Simulation summary

Ba2GeO6Zr (space group Fm-3m, no. 225), neutral Cu interstitial, 40-atom supercell; DFT-PBEsol; calculated width of the largest electronic gap close to EF: 2.325 eV; calculated HOMO-LUMO energy gap ΔEHL: 0.000 eV
Al3LaO6 (space group C2/c, no. 15), Hf-on-La substitution, on 1 of 4 sublattice sites; hybrid DFT (HSE06); calculated width of the largest electronic gap close to EF: 4.591 eV; calculated HOMO-LUMO energy gap ΔEHL: 0.793 eV; total magnetic moment per cell: 1 μB